Simulation summary

With HSE06@PBE, we obtain for an alpha-Ga2O3(0001) slab in R-3c (4.5 Å thick) an ionization potential of 7.3 eV.

Calculations on substitutional Ni on the Ir site in Sr4IrO6 in R-3c (1 in every 4 substituted) with r²SCAN yield a lattice constant a of 9.710 Å, a lattice constant c of 11.84 Å, a mean distance from the doped site to its 6 nearest neighbours of 1.954 Å and a change in volume per atom of -0.898 %.

Calculations on substitutional Mn on the Ru site in Ru3Rh in P6_3/mmc (1 in every 18 substituted) with GGA-PBEsol yield a density of states within about 0.4 eV of the Fermi level of 0.912 states/eV per atom, a spin polarisation near the Fermi level of 2.91 %, a net spin moment of the cell of 1.231 μB and a largest spin moment on one atom of 1.727 μB.

With BEEF-vdW, we obtain for Ge3Cl8 in P2_1/c (remark: doubtful: it includes the strain energy of another functional's geometry) a formation energy of -0.8 eV/atom.

Calculations on a 2D sheet of ZrSnS2Te2 with HSE yield a computed gap between filled and empty levels of 0.000 eV.

Calculations on a neutral Pt vacancy (next to 4 Ga and 8 Pt) in NbPt6Ga in P4/mmm (32-atom cell, from the pure elements) with LDA (remark: doubtful: it includes the strain energy of another functional's geometry) yield a formation energy of 1.5 eV.

With N12, we obtain for substitutional In on the Zn site in Zn2CdTe3 in Cmc2_1 (8.33% In doping) a computed widest gap near the Fermi level of 0.815 eV and a computed gap between filled and empty levels of 0.000 eV.

With r²SCAN, we obtain for Cs2Rb2OAt2 in I4/mmm a computed smallest direct gap of 1.334 eV.

With HSEsol+SOC, we obtain for HfPtCuIn in F-43m a computed band gap of 0.0 eV.

Calculations on a TaPd8(100) slab in I4/mmm (16.5 Å thick) with r²SCAN yield a surface energy of 1.9 J/m2.

Calculations on substitutional Cd on the Ir site in IrCuAl2 in Cmme (1 in every 8 substituted) with GGA-PBEsol (remark: doubtful: two programs disagree under PBEsol) yield a substitution energy of 4.4 eV.

Calculations on an Ag9Cu(110) slab in P4/mmm (6.1 Å thick) with GGA-PBEsol yield a work function of 4.5 eV.

Calculations on a FeCu2Al4(10-11) slab in R-3m (10.5 Å thick) with SevenNet-0 (machine-learned potential) yield a surface energy of 1.2 J/m2.

With r²SCAN, we obtain for an Au6In2Sn(100) slab in C2/m (6.5 Å thick) a density of states within about 0.2 eV of the Fermi level of 0.286 states/eV per atom.

With HSE, we obtain for Hf substituting for Y in ThSi2-type YSi2 in I41/amd (1 in 10) a substitution energy of 1.4 eV.

With HSE, we obtain for substitutional Si on the O site (next to 1 Ge) in Bi2Ge3O9 in P6_3/m (1 in every 18 substituted) a computed widest gap near the Fermi level of 2.257 eV and a computed gap between filled and empty levels of 2.257 eV.

With r²SCAN, we obtain for a Zr2NiS4(010) slab in Cm (5.5 Å thick) a computed smallest direct gap of 0.283 eV.

Calculations on the (100) surface of Nb8Ir in I4/mmm (14.5 Å film) with MS1 yield a density of states within about 0.2 eV of the Fermi level of 1.019 states/eV per atom.

With HSE, we obtain for the (010) surface of BaScAuSe3 in P21/m (10.2 Å film) a computed smallest direct gap of 1.985 eV.

Calculations on a neutral Na vacancy in K2NaBP2 in C2/m (36-atom cell) with MS1 yield a computed widest gap near the Fermi level of 2.330 eV and a computed gap between filled and empty levels of 0.000 eV.

Calculations on Ba2AuSe in Cmcm with GGA-PBEsol yield a density of states within about 0.4 eV of the Fermi level of 0.574 states/eV per atom.

With vdW-DF2, we obtain for substitutional Sr on the W site in delta-WN in P-6m2 (1 in every 18 substituted) (remark: doubtful: it includes the strain energy of another functional's geometry) a substitution energy of -2.1 eV.

Calculations on a TaSnSe2(11-20) slab in P6_3/mmc (5.1 Å thick) with r²SCAN yield a density of states within about 0.2 eV of the Fermi level of 0.531 states/eV per atom.

With r²SCAN, we obtain for a RuIr5(110) slab in P4/mmm (7.6 Å thick) a computed band gap of 0.0 eV.

Calculations on a sheet of N2S3Cl2 in P21 (2 layers) with rVV10 (remark: doubtful) yield an ionization potential of 5.8 eV.

Calculations on a neutral Pb-on-S antisite in PbCd3SSe3 in Pmm2 (periodic cell with 32 atoms) with r²SCAN yield a mean outward shift of the defect site's first shell of neighbours of 0.179 Å and a largest shift of a host atom of 1.346 Å.

With HSE, we obtain for a MnGe2(100) slab in I4/mcm (11.7 Å thick) a computed band gap of 0.0 eV.

Calculations on the (110) surface of Pb4SnSSe4 in C2/m (8.1 Å film) with LDA yield an electron affinity of 4.0 eV.

With r²SCAN, we obtain for the (101) surface of CsCo2S2 in I4/mmm (10.7 Å film) a surface energy of 0.5 J/m2.

Calculations on a neutral vacancy on the Sr sublattice in Sr2LuWO6 in C2/m (periodic cell with 30 atoms) with GGA-PBEsol yield a density of states within about 0.4 eV of the Fermi level of 0.243 states/eV per atom.

Calculations on the neutral H interstitial in Zr2TiC3 in I4/mmm (30-atom supercell, referenced to the pure elements) with HSE (remark: doubtful: it includes the strain energy of another functional's geometry) yield a formation energy of 0.4 eV.

With r²SCAN, we obtain for TiAu2Al in Fm-3m a volume of 16 Å³/atom.